First-principles data

| Formula | Symmetry | Case | Functional | Computed lowest direct band-gap energy E_dir [eV] |
|---|---|---|---|---|
| HfSeTe | P3m1 | +2% biaxial strain in the (0001) plane | HSE12s | 1.460 |
| Cu2 Ge1 S1 Te3 Zn1 | Cm | +3.6% strain along [010], no Poisson relaxation | HSE06 hybrid DFT | 0.487 |